Q: What does PBEsol ΔSCF on HSE06 geometries give for a Si atom (bonded to 3 Si at 2.34 to 2.38 Å and 1 Sb at 2.62 Å; bonded to the added Sb; 1.0 Å into the Si from the interface) at a Si dangling bond (backed by two O and one Si) with Sb in place of the Si (charge 0; 1.7 Å into the amorphous SiO2 from the interface) in a stack of SiO2 layer on the (110) surface of silicon (remark: atoms' shifts narrowly missed their lab check; one small model of the interface; the frozen core made Si's shifts 12% too large in test molecules)?
A: The Si 2p CLS vs. the average BE inside defect-free Si is -0.20 eV, the initial-state (IS) core-level shift ΔEIS of Si 2p, with the mean binding energy inside the defect-free silicon taken as zero is -0.25 eV and the Si 2p XPS shift, screening part (ref. average peak position inside defect-free silicon) is 0.05 eV.